DFT results

Mg2AgGaSe4 (I-42m), +1.12% shear strain between [100] and [001] by DFT (PBEsol) -> static ε_r 9
CaMgAl (Imma) by MS2 -> mean atomic volume 24 Å3/atom
BaCu2O2 (I41/amd), pressurized to 6 GPa by B3LYP -> theoretical smallest valence-to-conduction band gap at the same k-point 3.246 eV
ordered Hg0.4Zn0.6S0.4Te0.6 (R3m) by DFT (PBEsol) -> theoretical VBM–CBM gap 0.0 eV